Simulation summary

monoclinic Mn2TiO6 [Pm] / r2SCAN+rVV10 (remark: the magnetic order is undecided) / magnetic moment 0.33 μB/atom
orthorhombic Nb2CoB2 [Immm] / r2SCAN meta-GGA / bulk modulus 275 GPa
2H-LaBr2, compare: mixture / PBEsol against the same mixture / energy in PBEsol above the mixture of its competing phases 39 meV per atom
orthorhombic Mn4AsCl5 [Imma] / r2SCAN+U+rVV10 / density 2.37 g/cm³ / energy above competing phases 97 meV/atom